Calculated properties

When molybdenum(IV) bromide (MoBr4) (C2/m) is calculated with mBEEF, the theoretical energy gap between occupied and unoccupied states is 0.000 eV.

When Mn substituting for Ge in Ni2GeO4 (Fd-3m) (1 in 8) is calculated with GGA-PBEsol, the theoretical energy gap between occupied and unoccupied states is 0.000 eV.

We ran DD-r2SCANH on Fe_{Se} (site 1 of 2) in beta-selenious anhydride (Pmc21) (Fe doping level: 12.5%) and found that its theoretical energy gap between occupied and unoccupied states is 1.240 eV, its total spin magnetic moment of the cell is 4 μ_B and its maximum local spin moment is 3.908 μ_B.

When Hg substituting for Ga (site 2 of 2) in Ga3BP4 (P-4m2) (1 in 12) is calculated with PBEsol+U, the theoretical energy gap between occupied and unoccupied states is 0.000 eV.

When Ga6P4AsSb (P3m1) is calculated with DFT-LDA, the theoretical energy gap between occupied and unoccupied states is 0.000 eV.

We ran GGA-PBEsol on Cd substituting for Tl in ThTl2Au2Te4 (C2/m) (1 in 8) and found that its theoretical energy gap between occupied and unoccupied states is 0.000 eV.

We ran RS-DDH on S_{Cl} in SrH4O2Cl2 (C2/c) (1/8 substitution) and found that its theoretical energy gap between occupied and unoccupied states is 3.877 eV, its total spin magnetic moment of the cell is 1 μ_B and its maximum local spin moment is 0.529 μ_B.

We ran optPBE-vdW on AlGa2NP2 (P3m1) and found that its theoretical energy gap between occupied and unoccupied states is 0.000 eV.

We ran rVV10 on neutral v_{Sr} in ZnSrC2N4 (P21/m) (32-atom simulation cell) and found that its theoretical energy gap between occupied and unoccupied states is 0.000 eV.

We ran r2SCAN meta-GGA on neutral v_{Se} (next to 3 Cr) in HfGaCr3Se8 (R3m) (26-atom simulation cell) (remark: doubtful: the moment doesn't fit the electron count, so bands are partly filled on this k-mesh) and found that its theoretical energy gap between occupied and unoccupied states is 0.000 eV.

We ran HSE12 on Sr_{Ba} in CuBaP2O7 (P-1) (1/4 substitution) and found that its theoretical energy gap between occupied and unoccupied states is 4.982 eV, its total spin magnetic moment of the cell is 4 μ_B and its maximum local spin moment is 0.826 μ_B.

When Se substituting for Br in Rb2CdCl2Br2 (I4/mmm) (1 in 10) is calculated with DD-r2SCANH, the theoretical energy gap between occupied and unoccupied states is 3.546 eV, the total spin magnetic moment of the cell is 1 μ_B and the maximum local spin moment is 0.539 μ_B.